Simulation summary

Q: What does a mean-field microkinetic model on optB88-vdW//rev-vdW-DF2 (worse than guessing on published processes) give for thermal ALD of Rh on Rh(111) from RhH(PF3)4, then CH3CH2I, then H2 (doses: 10 Pa for 2 s then 100 Pa for 10 s then 100 Pa for 10 s, with 5 s purges) (remark: this model missed its lab check; no growth of Rh, with solid Rh2P favoured; that may be false, as this functional puts deposition too far uphill; the precursor alone deposits more if its residues can form a compound; not yet steady)?
A: The net Rh growth per cycle at 200 °C is 0.035 atoms/nm².